Calculated properties

Calculations on tetragonal AlKSe2 in I4/mcm, no. 140 (+2.4% biaxial (001) strain at constant perpendicular cell length) with HSE06+BSE yield a median energy of optical transitions of 5.835 eV.